Simulation summary

Calculations on Ba₆SbI₅ in C2/m, no. 12 with r²SCAN+rVV10 yield an enthalpy of formation of -1.62 eV atom⁻¹.